Calculated properties

Q: What does PBEsol on r²SCAN+rVV10 geometries give for a freestanding (112)-oriented tetragonal ZrO₂ (P42/nmc) thin film with a thickness of 8 cation layers (indexed on a 3.6 × 3.6 × 5.2 Å cell, with 3 HCl taken up on each face per 37 Å² cell) (remark: not checked against measurements; it may have no barrier to the lower form; only metastable)?
A: The surface energy (mean of both faces, relative to the crystal and free HCl at 0 K) is -0.43 J/m2, the energy relative to the bulk monoclinic (P21/c) phase and free HCl at 0 K is -46.6 meV per cation and the energy change from the bare film (per HCl taken up, negative if favorable) is -1.558 eV.

Q: What does r2SCAN give for hexagonal Ru (P6₃/mmc, #194) (under a constant hydrostatic pressure of 8 GPa, in tension along [2-1-10], other stresses relaxed, stress and strain counted from the hydrostatic state)?
A: The distance between the Ru-Ru neighbours that the load stretches most (at 12.5% tensile strain) is 3.018 Å, the distance between the Ru-Ru neighbours that the load stretches most (at 13.8% tensile strain) is 3.052 Å and the distance between the Ru-Ru neighbours that the load stretches most (at 15% tensile strain) is 3.085 Å.